compound; symmetry; method; result; experimental value
α-Cd3P2; P42/nmc; vdW-DF-cx; "cell length a 8.731 Å; unit cell dimension c 12.247 Å"; a = 8.764 Å (tetragonal)
K2ZnSn2Se6; P4/ncc; r²SCAN+D3; formation energy per atom -0.87 eV per atom; -